[GLLB-SC] CdHgZnTe3 (space group Cm, no. 8): electron effective mass = 0.05 m_e
[SCAN] WSTe (space group P-3m1), P-3m1 order with 10% unlike pairs: computed band gap = 0.3 eV
[GW (G₀W₀@PBE)] zinc-blende ZnS (space group F-43m), +1.5% uniaxial strain along [111], other dimensions held: computed band gap = 3.2 eV [measured: unstrained ZnS (zincblende, F-43m): band gap = 3.54 eV (300 K, direct)]
[PW91] Al2SeS, ultrathin sheet (remark: doubtful): ionization potential = 6.1 eV
[r²SCAN] RuWTi2O8 (space group Cm, no. 8): volume = 12 Å³/atom
[r²SCAN] ThPd2Si2 (space group I4/mmm, no. 139), (001) biaxial strain, ε = +0.8%: lowest optical phonon at the zone centre (negative if imaginary) = 89.23 cm⁻¹
[PBEsol] MnCdTe2 (space group P-3m1, no. 164): volume = 25 Å³/atom
[LDA] SnGeBi4Te8, sheet, +2% uniaxial strain in its plane, at right angles to a shortest lattice vector, other dimensions held (remark: doubtful): ionization potential = 5.4 eV
[PBE] AuNiB (space group Pmn21): density = 12.02 g/cm³, mean distance to the nearest neighbour = 2.090 Å, lattice constant a = 3.319 Å, lattice constant b = 3.949 Å, lattice constant c = 5.619 Å, mean distance from the Au site to its 3 nearest neighbours = 2.271 Å
[PET-OMAD-S (machine-learned potential)] Cd3SeTe2 (space group I4/mmm, no. 139): formation energy = -0.3 eV/atom
[mBJ] Zn3SeTe2 (space group I-4m2, no. 119), uniaxial strain ∥ [001]: +2.4%: electron effective mass = 0.18 m_e
[SevenNet-0 (machine-learned potential)] TaNbP2 (space group Imm2, no. 44), (010) biaxial strain, ε = +2.4%: volume = 16 Å³/atom